Calculated properties

O₄Sc₄Se₄Ti (No. 12), (110) surface plane, 10.1 Å thin film
functional: r²SCAN
electron affinity (EA): 5.0 eV

Cu₂S₃Si (No. 36), (110) surface plane, 5.4 Å thin film
functional: HSE06
electron affinity (EA): 4.0 eV

potassium tantalate (No. 148), (10-11) surface plane, 13.6 Å thin film
functional: MS0
electron affinity (EA): 1.1 eV

Pb₄Se₅Sr (No. 71), (010) surface plane, 12.2 Å thin film
functional: SCAN+rVV10
electron affinity (EA): 3.2 eV